As$_4$Te$_3$ (R-3m)
functional: HSE12
calculated energy band gap: 0.00 eV